* Ga3In2P4Sb (space group Cm, #8), lattice parameters set to Ga3In2As4Sb values: PBEsol (remark: doubtful: the gap is so narrow that the bands may be crossed or inverted) calculated direct band gap 0.021 eV
* RbNa2CuO2 (space group I4/mmm, #139), lattice parameters set to CsNa2CuO2 values: HSE06 calculated direct band gap 3.704 eV
* Y2O2Se (yttrium oxyselenide) (space group P-3m1, #164): ωB97X calculated direct band gap 7.895 eV
* yavapaiite-type BaGeP2O8 (space group C2/m): SCAN+rVV10 calculated direct band gap 5.376 eV
* SrBr2 (strontium bromide) (space group P4_2/mnm, #136), lattice parameters set to CaBr2 values: DD-r²SCANH calculated direct band gap 7.498 eV
* ZrPtSi (space group F-43m): HSE06 calculated direct band gap 2.513 eV
* KNaNb2O6 (sodium potassium niobate) (space group Pm, #6): HSE06 calculated direct band gap 3.733 eV
* YGa4AlN6 (space group P3m1, #156): PBEsol+SOC calculated direct band gap 1.956 eV
* 10H-silicon carbide (space group P3m1, #156), under 8 GPa: optB86b-vdW calculated direct band gap 3.149 eV; vs measured: SiC (cubic, F-43m) at ambient pressure: smallest direct gap = 6.0 eV (300 K)
* Cd6SeTe5 (space group R3, #146): r2SCAN calculated direct band gap 1.084 eV
* SrCaAl2Si2O8F2 (space group C2, #5): HSE06 calculated direct band gap 7.152 eV
* HfGeN2O (space group I4mm, #107): HSE12 calculated direct band gap 2.513 eV
* PbSi9 (space group Imm2, #44): HSE06 (remark: doubtful) calculated direct band gap 0.496 eV
* PbZnSe2 (space group Pmn2_1, #31), lattice parameters set to HgZnSe2 values: evGW@r²SCAN (remark: doubtful: a control may not isolate what it is meant to, or may not be quite as described) calculated direct band gap 1.548 eV
* CdAl2GeN4 (space group I-42m, #121), lattice parameters set to ZnAl2GeN4 values: HSE06 calculated direct band gap 3.887 eV
* Nb2MoO8 (space group P1, #1), +0.8% isotropic strain within the (001) plane: PBEsol calculated direct band gap 2.456 eV
* K2CdSnBr6 (space group R3): evGW0@r²SCAN calculated direct band gap 3.970 eV
* InGa2AlAs4 (space group Amm2, #38), under uniaxial strain of -3% in the [100] direction: HSE06 calculated direct band gap 1.028 eV, strain energy Es 7.711 meV per atom, tension-positive uniaxial stress -3.438 GPa
* InAl2N3 (space group Cmc2_1, #36): HSE06 calculated direct band gap 3.521 eV
* CaZnO2 (space group R-3m, #166), lattice parameters set to SrZnO2 values: r²SCAN+D4 calculated direct band gap 3.045 eV
* cubic CaSiO3 perovskite (space group Pm-3m), -1% uniaxial strain along [001]: HSE06 calculated direct band gap 7.040 eV, strain energy Es 0.843 meV per atom, tension-positive uniaxial stress -3.015 GPa
* Li2ZnSnSe2Te2 (space group C2): PBEsol+D3 calculated direct band gap 0.817 eV
* Sr2ZnO3 (space group Pnma, #62): HSE06 calculated direct band gap 4.291 eV
* ordered AlP0.5As0.5 (space group P3m1, #156), under 2 GPa: PBEsol calculated direct band gap 1.938 eV
* ScGa2AlN4 (space group I-4), on the lattice of ScIn2AlN4: M06-HF calculated direct band gap 9.261 eV
* CaS2 (calcium disulfide) (space group Immm, #71): MS2 calculated direct band gap 2.296 eV
* InGa3P3As (space group R3m): GW (G0W0 from r²SCAN) calculated direct band gap 1.243 eV
* wurtzite SiGe (space group P63mc), at 3 GPa: ωB97X calculated direct band gap 5.577 eV
* Ge6STe5 (space group P-3m1, #164): HSE06 calculated direct band gap 0.460 eV
* Cs2NaRhCl6 (space group Fm-3m, #225): HSE06 calculated direct band gap 2.895 eV
* Ba2AlNbO6 (barium aluminum niobate) (space group Fm-3m, #225): HSE06 calculated direct band gap 4.497 eV
* Cu2HgSiS4 (space group Pc, #7), +1.5% shear deformation between [001] and [010]: r²SCAN+SOC calculated direct band gap 1.024 eV